First-principles data

[r²SCAN] orthorhombic Cs2PbTe2 in #72, +2.4% biaxial strain in the (001) plane, other dimensions held (remark: doubtful): hole mass (harmonic mean over directions) = 7.895 m_e
[r²SCAN] tetragonal K2MgBr2Cl2 in #139: hole mass (harmonic mean over directions) = 1.820 m_e
[r2SCAN+rVV10] orthorhombic CrFCl2 in #71: hole mass (harmonic mean over directions) = 1.947 m_e, largest spin moment on one atom = 2.906 μB
[GGA-PBEsol] monoclinic Li3AgI4 in #7: hole mass (harmonic mean over directions) = 0.870 m_e, highest zone-centre vibration of the computed cell = 324.8 cm⁻¹, energy relative to the I-42m order = -0.118 meV/atom
[mTASK] trigonal CsCrTeO6 in #149, at 5 GPa (remark: doubtful): hole mass (harmonic mean over directions) = 3.339 m_e
[GGA-PBEsol] monoclinic Au4CoSn2S7 in #5 (remark: not the ground state; doubtful: the gap is so narrow that the bands may be inverted): hole mass (harmonic mean over directions) = 2.093 m_e
[TASK] tetragonal BeMnSe2 in #122: hole mass (harmonic mean over directions) = 0.651 m_e, largest spin moment on one atom = 4.413 μB
[r²SCAN] tetragonal AgInZnGeTe4 in #82: hole mass (harmonic mean over directions) = 0.451 m_e
[GGA-PBEsol] monoclinic Cd2As3I in #15: hole mass (harmonic mean over directions) = 0.460 m_e
[r2SCAN+D3(BJ)] hexagonal ordered GaSe0.75S0.25 in #186: hole mass (harmonic mean over directions) = 0.359 m_e
[r²SCAN] Y2Si2O7 in Fd-3m, +1% uniaxial strain along [110] (remark: doubtful): hole mass (harmonic mean over directions) = 1.505 m_e
[r2SCAN+rVV10] C3I3N3 in R-3c, at 3 GPa (remark: doubtful): hole mass (harmonic mean over directions) = 2.188 m_e
[GGA-PBEsol] trigonal Li2SiF6 in #150 (remark: doubtful): hole mass (harmonic mean over directions) = 4.620 m_e
[vdW-DF3-opt1] triclinic C5H4P2O3Te2 in #2: hole mass (harmonic mean over directions) = 1.259 m_e
[r2SCAN+D3(BJ)] monoclinic YAlCl6 in #5 (remark: doubtful): hole mass (harmonic mean over directions) = 1.925 m_e
[r²SCAN] orthorhombic ordered CsCaAs0.25P0.25Sb0.5 in #39: hole mass (harmonic mean over directions) = 2.719 m_e
[AM05] MgPb4SSe4 in I4/m, at 6 GPa: hole mass (harmonic mean over directions) = 0.166 m_e
[LDA] monoclinic HfGa2F8 in #12: hole mass (harmonic mean over directions) = 1.526 m_e
[MS-PBEl] RuF2Cl2 in Cmmm (remark: not the ground state; doubtful): hole mass (harmonic mean over directions) = 1.676 m_e
[r²SCAN] monoclinic Au2GeO3 in #9 (remark: doubtful): hole mass (harmonic mean over directions) = 2.248 m_e
[OFR2] Ag4AlGa3Se8 in C2: hole mass (harmonic mean over directions) = 0.250 m_e
[r²SCAN] orthorhombic Na4C4P3N in #38: hole mass (harmonic mean over directions) = 2.268 m_e, energy relative to the Fmm2 order = -2.869 meV/atom
[r2SCAN+D4] monoclinic C7H7NO2S4 in #14 (remark: doubtful): hole mass (harmonic mean over directions) = 4.544 m_e
[r²SCAN] SrS3 in Aea2, +2.4% biaxial strain in the (001) plane: hole mass (harmonic mean over directions) = 0.746 m_e, energy relative to the unstrained cell = 5.060 meV/atom, mean in-plane stress, positive in tension = 1.412 GPa
[r²SCAN] monoclinic Sr2Ti2SnO8 in #12 (remark: doubtful): hole mass (harmonic mean over directions) = 1.842 m_e
[r2SCAN+SOC] hexagonal La3CuZrS7 in #173, +2.4% biaxial strain in the (10-10) plane: hole mass (harmonic mean over directions) = 1.793 m_e
[r²SCAN] Ga2TaPO8 in Cmmm, at 6 GPa: hole mass (harmonic mean over directions) = 1.889 m_e
[HISS] triclinic C20H16Br2 in #2, -1.5% biaxial strain in the (001) plane (remark: doubtful): hole mass (harmonic mean over directions) = 6.136 m_e
[SOGGA] monoclinic C6H3Cl2NO2 in #11, at 2 GPa: hole mass (harmonic mean over directions) = 3.581 m_e
[rVV10] triclinic C12H4F4Cl2Se2 in #2 (remark: doubtful): hole mass (harmonic mean over directions) = 1.083 m_e
[rev-vdW-DF2] rhombohedral PbAs2S4 in #166: hole mass (harmonic mean over directions) = 1.372 m_e, shear modulus (Hill average) = 27.54 GPa, Young's modulus (Hill average) = 68.05 GPa, elastic constant C11 = 103.0 GPa, elastic constant C12 = 32.90 GPa
[r²SCAN] orthorhombic SrYF5 in #71 (remark: doubtful): hole mass (harmonic mean over directions) = 6.902 m_e